At the PET-OMat-S (machine-learned potential) level, Ni2Pt2Al5Si3 (Fmm2) shows an average volume per atom of 15.6 Å^3/atom.
According to HSE06, Al4AsSb3 (Pmm2) has an average volume per atom of 27.6 Å^3/atom.
According to PBEsol, MnFeIn (Pnma) has an average volume per atom of 14.8 Å^3/atom.
At the PBEsol level, CdSc2SnO6 (R3) (under uniaxial strain of -0.5% in the [0001] direction) shows an average volume per atom of 12.3 Å^3/atom.